Calculated properties

formula	symmetry	theory	remark	excess enthalpy over a mechanical mixture of Cmcm SrSn$_{4}$ and Cmcm LaSn$_{4}$ [meV atom⁻¹]
SrLaSn$_{8}$	Amm2	LDA	doubtful: it includes the strain energy of another functional's geometry	-0.010